First-principles data

HSE06 gives chalcopyrite-type CuPN2 (-0.8% biaxial strain parallel to (100)) (remark: doubtful) a harmonic mean of the directional hole effective masses of 1.602 m₀.

PBEsol predicts that ZrPt3S8 (P-3m1) (remark: doubtful: the gap is so narrow that the bands may be inverted) has a harmonic mean of the directional hole effective masses of 1.207 m₀.

r2SCAN predicts that CsVCl6 (R-3m) (remark: doubtful) has a harmonic mean of the directional hole effective masses of 2.075 m₀.

r2SCAN predicts that Ag2SiS3 (P2_1/c) (ε = +3% along [010], all other strain components zero) has a harmonic mean of the directional hole effective masses of 1.889 m₀, an E(ε) − E(0) of 3.507 meV atom⁻¹ and a longitudinal stress in uniaxial tension (+) or compression (−) of 1.736 GPa.